pyrite-type platinum dibismuthide, (001)-oriented surface, film thickness 13.4 Å | DFT (r2SCAN) | D(E) averaged from about 0.2 eV below to about 0.2 eV above EF 0.355 states/eV per atom
epsilon-Ti2N (P42/mnm) | DFT-PBE | D(E) averaged from about 0.2 eV below to about 0.2 eV above EF 0.485 states/eV per atom